1. a-InGaZnO₄ at a low density of 5.24 g/cm³, In atom (bonded to 6 O at 2.06 to 2.40 Å), defect-free quenched configuration #3: HSE06 on r2SCAN geometries (remark: such values missed their lab check, which had only other elements; a learned potential made the glass) quadrupole coupling C_Q of ¹¹⁵In -135 MHz